DFT results

| formula | case | functional | remark | result |
|---|---|---|---|---|
| cubic diamond (C) | point defect Y_C, total spin moment of 1 μB in the +2 charge state and 0 μB in the +1 charge state | HISS | may be a broken-symmetry spin state; the spin is unsure; from an extrapolated curve; such barriers missed their lab check, and real ones can be far lower | classical capture barrier from the configuration-coordinate curves (hole capture at charge +1) 0.02 eV |
| threefold-coordinated Ge atom with one dangling bond and three Ge neighbours, near the interface between GeO2 and Ge(001) | 1.5 Å into the Ge from interface 2, total charge 0, reaction: Ge-H + H2O → Ge-OH + H2 | r²SCAN+rVV10 + transition-state theory with a kT/h prefactor | one path at one site in one model; not checked against measurements | log10 of the zero-point-corrected forward rate per second (at 125 °C) -8.3; log10 of the zero-point-corrected forward rate per second (at 400 °C) 0.6 |
| amorphous In-Ga-Zn oxide (In:Ga:Zn = 3:1:1) | O atom (bonded to 3 In; to 4 In without the defect; 2.21 Å from the defect) at an O vacancy (charge +2; the missing O was bonded to 1 In, 1 Ga and 1 Zn; nearest metals In at 2.1 Å, Ga at 2.1 Å, Zn at 2.4 Å, In at 3.2 Å and Ga at 3.3 Å) | LAK on r²SCAN geometries | such values missed their lab check; a learned potential made the glass | quadrupole coupling C_Q of ¹⁷O 4.89 MHz |
| Zr transport along the coincidence interface of Cu(111) with α-Al2O3(0001), Al-terminated | 13:4 surface unit cells, twist angle 13.9°, in-plane strain in Al2O3 of -4.2% and -4.2% | r²SCAN | this method missed its lab check; an idealized interface; metastable, as the host can rebuild around the defect; the cell's two interfaces act on each other across the thin layer | energy of the Zr interstitial or interstitialcy above the most stable state of Zr there 1.34 eV |
| a-InGaZnO (In:Ga:Zn = 5:1:3) | Ga atom (bonded to 4 O; 3.26 Å from the defect) at an O vacancy holding one H (charge +1; as H on metal; the missing O was bonded to 2 In and 2 Zn; nearest metals Zn at 1.9 Å, Zn at 2.0 Å, In at 2.2 Å, In at 2.4 Å and Ga at 3.3 Å) | HSE06 on r²SCAN geometries | such values missed their lab check; a learned potential made the glass; the sign means little, as η is near 1 | quadrupole coupling C_Q of ⁷¹Ga 22.1 MHz |
| rock-salt MgO | Li–vacancy pair moving on the Mg sublattice, path: the lowest for long-range travel, charge -3 | HSE06 | the pair may not be bound; a rival form or path lies close; not checked against measurements | lowest principal value of the saddle's elastic dipole less the ground state's orientation average (positive if it expands the crystal) -0.2 eV; middle principal value of the saddle's elastic dipole less the ground state's orientation average (positive if it expands the crystal) 4.7 eV; highest principal value of the saddle's elastic dipole less the ground state's orientation average (positive if it expands the crystal) 13.4 eV |
| a-InGaZnO (In:Ga:Zn = 10:1:1) | O atom (bonded to 4 In; 3.02 Å from the defect) at interstitial H (charge -1; as a hydroxyl; nearest metals In at 2.6 Å, In at 2.6 Å, In at 2.7 Å, In at 2.8 Å and In at 3.1 Å) | LAK on r²SCAN geometries | such values missed their lab check; a learned potential made the glass; it may ionize in a larger cell; metals trap two of the electrons, and in HSE06 such forms are almost never as stable as charge +1; the sign means little, as η is near 1 | quadrupole coupling C_Q of ¹⁷O 1.67 MHz |
| Al(CH3)2Cl adsorbed on Ta-precovered (17.9 nm⁻²) Al-terminated Al3Ta(110) | surface cell area 1.4 nm² | RPBE//rev-vdW-DF2 | the same calculation in rev-vdW-DF2 missed its lab check on clean surfaces; a bond is so stretched that an adsorbate may be little more than its pieces; an adsorbed state may be short-lived; it may split as it lands | adsorption energy (negative if bound) -2.30 eV; change in adsorption energy from the clean surface (positive if weaker) -1.67 eV |